First-principles data

| formula | method | remark | ΔE_rxn (species adsorbed separately) [eV] |
|---|---|---|---|
| elementary step *Al(CH3)2 + *MoOCl3 → *Al(CH3)2Cl + *MoOCl2 on the Mo(110) surface | r²SCAN+rVV10//rev-vdW-DF2 | this method puts whole depositions too far uphill | 0.12 |
| the reaction cyclo[C(CHC)CH(O)CHCHCHCH]* → cyclo[C(CHC)CH(O)CCHCHCH]* + H* on Ru(10-15) | r²SCAN+rVV10//rev-vdW-DF2 | not checked against measurements | 0.38 |